Calculated properties

The reaction [C4H9S]* + Hf(NMe2)4 → NMe2* + [C4H9S]Hf(NMe2)3 (Hf(NMe2)4 = tetrakis(dimethylamido)hafnium) at a full inhibitor layer of butanethiol (bound by BuSH → C4H9S* + H*; 0.8 per nm²) on pristine amorphous HfO2 (A = 1.19 nm² per cell) was studied in r2SCAN+rVV10 (remark: not checked against measurements; one patch of a glass that a learned potential made), where its reaction energy between isolated reactants and isolated products equals 0.17 eV.